Simulation summary

r²SCAN on HSE06 geometries run on 4H-SiC, (Be(Si) + P(C)) complex, 4H polytype, charge 0, spin 1/2, on the hexagonal site of Si and the quasi-cubic site of C, about C1 symmetry, nucleus: C with 1 Be at 1.85 Å and 3 Si at 1.86 to 1.88 Å, 2.91 Å from the atom with the most spin (remark: in a test radical the isotropic part was over 25% off the all-electron value) finished: A_iso(¹³C) = 39.8 MHz, b(¹³C) (where A∥ = a + 2b) = 16.7 MHz
r²SCAN on HSE06 geometries run on cubic diamond (C), (Al(C) + C(i)) complex, charge 0, spin 1/2, about C1 symmetry, nucleus: C with 4 C at 1.50 to 1.56 Å, 2.18 Å from the atom with the most spin (remark: in a test radical the isotropic part was over 25% off the all-electron value) finished: A_iso(¹³C) = 48.8 MHz, b(¹³C) (where A∥ = a + 2b) = 4.19 MHz